Calculated properties

- Pa-3 RuS2(100) on P4/nmm Bi2OS2(001): r2SCAN+rVV10 work of separation per unit area 1.31 J/m^2, closest atomic contact across the interface 2.42 Å, interfacial dipole energy 0.479 eV
- I4/mmm Mn₂Au(110) on R3̄m Sb(011̄5): r2SCAN+rVV10 work of separation per unit area 1.11 J/m^2, closest atomic contact across the interface 2.63 Å, contact potential Vc 0.371 eV
- Fm3̄m NiO(100) on P4₂/mnm TiO₂(100): r2SCAN+rVV10 work of separation per unit area 1.13 J/m^2, closest atomic contact across the interface 1.95 Å, interfacial dipole energy -1.52 eV
- P4/mmm FePt(001) on I4̄ ZnGa₂Se₄(100): r2SCAN+rVV10 (remark: this method failed a lab check: work of separation) work of separation per unit area 1.92 J/m^2
- Cmcm ZrSi₂(010) on I4̄2m Cu₂ZnGeS₄(001): r2SCAN+rVV10 (remark: this method failed a lab check: work of separation) work of separation per unit area 1.77 J/m^2
- Fm-3m Au(111) on C2/c BiO2(100): r2SCAN+rVV10 (remark: this method failed a lab check: work of separation) work of separation per unit area 0.467 J/m^2
- Pm3̄m RbHgF₃(100) on Fm3̄m BaSe(100): r2SCAN+rVV10 work of separation per unit area 1.87 J/m^2, closest atomic contact across the interface 2.49 Å, interfacial dipole energy 0.0825 eV
- Cc Ga2Se3(010) on F-43m GaSb(110): r2SCAN+rVV10 work of separation per unit area 0.502 J/m^2, closest atomic contact across the interface 2.42 Å, interfacial dipole energy 0.136 eV
- P4₂/mnm IrO₂(100) on P2/c ZnWO₄(010): r2SCAN+rVV10 (remark: this method failed a lab check: work of separation) work of separation per unit area 1.05 J/m^2
- P3̄m1 Ni₂In₃(101̄0) on P6₃/mmc Ru(101̄0): r2SCAN+rVV10 work of separation per unit area 4.43 J/m^2, closest atomic contact across the interface 2.58 Å, contact potential Vc -0.551 eV
- Pm3̄m Ti₃AlN(100) on Fm3̄m TaN(100): r2SCAN+rVV10 work of separation per unit area 3.09 J/m^2, closest atomic contact across the interface 2.01 Å, contact potential Vc 0.684 eV
- P6₃/mmc AlTi₄N₃(0001) on Pbcn Mo₂C(010): r2SCAN+rVV10 work of separation per unit area 5.17 J/m^2, closest atomic contact across the interface 2.08 Å, contact potential Vc 0.481 eV